Calculated properties

Compound & Space group & Case & Method & Strain energy [meV atom⁻¹] & Average in-plane stress (tensile positive) [GPa] \\
\hline
Cu4Na2S3 & C2/m & (010)-plane biaxial strain: +2.4%, cell clamped out of plane & PBEsol & 6.443 & 2.527 \\